Simulation summary

[r2SCAN] wurtzite indium antimonide (112̄0) surface, thickness t = 7.0 Å: ionization potential = 5.1 eV [experimental value: InSb (F-43m): ionisation energy 4.77 eV (photothreshold)]
[SevenNet-l3i5+D3(BJ) (machine-learned potential)] HfZrGe₂O₈ (I4̄m2), point defect Al_Ge (site 1 of 2), 1 of 6 replaced: substitution energy = -1.4 eV
[r2SCAN] ordered AlP₀.₂₅As₀.₇₅ (Pmm2), point defect Pb_Al (next to 4 As), x_Pb = 6.25%: lattice constant a = 4.007 Å, lattice constant b = 8.030 Å, lattice constant c = 5.670 Å, mean distance from the doped site to its 4 nearest neighbours = 2.754 Å, change in volume per atom = 2.531 %
[optB88-vdW] hexagonal La2Ir2I (P63/mmc), neutral Ir-on-I antisite defect, 30-atom cell, from the pure elements (remark: doubtful: it includes the strain energy of another functional's geometry): formation energy = 3.6 eV
[PBEsol] Cu₂AlN₂I (I4̄m2): density of states within about 0.2 eV of the Fermi level = 0.259 states/eV per atom
[r2SCAN] GaAlN2 (P3m1), C substituting for N (site 5 of 8), 12.5% C: lattice constant a = 3.142 Å, lattice constant c = 20.67 Å, mean distance from the doped site to its 4 nearest neighbours = 2.003 Å, change in volume per atom = 1.258 %
[PBEsol] ordered W₀.₅Mo₀.₅Si₂ (Cmme): volume = 13 Å³ per atom
[PBEsol] AgCuAl (100) surface (Imm2), thickness t = 6.0 Å: work function = 4.0 eV
[PBE] HfSnS₃Se (P3m1), point defect S_Sn⁰, 24 atoms per supercell, pure elements as reference (remark: doubtful: it includes the strain energy of another functional's geometry): formation energy = 3.0 eV
[PBE] gallium antimonide (GaSb), (110) face, thickness t = 11.0 Å: mean distance to the nearest neighbour = 2.676 Å, distance between the film's outermost nuclei = 9.291 Å, shortest distance between two atoms = 2.657 Å
[LAK] ordered Ge₀.₅Si₀.₅S₂ (I4̄), point defect As_S, 1 of 20 replaced: net spin moment of the cell = 1 μB, largest spin moment on one atom = 0.390 μB
[PET-OMAD-S (machine-learned potential)] In3Al2GaP3As3 (Cm): bulk modulus = 64 GPa
[PBE+D4] CdZn₂S₂Se (100) surface (Imm2), thickness t = 6.0 Å: electron affinity = 3.9 eV
[PBE] Cd₂Zn₂S₃Te (Pmm2): lattice constant a = 4.119 Å, lattice constant b = 4.166 Å, lattice constant c = 11.76 Å
[PBEsol] ordered GeTe₀.₂₅Se₀.₇₅ (R3m): lattice constant a = 7.967 Å, lattice constant c = 10.04 Å
[PBE+D3(BJ)] SbGaSe₂Te (R3m), two-dimensional (2D) nanosheet, 1 layer thick: formation energy = -0.2 eV per atom